Compound; Space group; Functional; Elastic-constant Debye temperature TD [K]
TiFe4S4; I4/m; PET-OMat-S (machine-learned potential); 328.4